Calculated properties

- the transition state of the gas-phase protolysis Sc(MeCp)3 + N2H4 → Sc(NH2NH)(MeCp)2 + MeCpH, singlet path; MeCpH: 1-methylcyclopentadiene: ωB97X-D3(BJ) Sc-C distance (breaking bond) 2.97 Å, Sc-C Mayer bond order (breaking bond) 0.32, H-N distance (breaking bond) 1.36 Å, H-N Mayer bond order (breaking bond) 0.32, Sc-N distance (forming bond) 2.15 Å, Sc-N Mayer bond order (forming bond) 1.10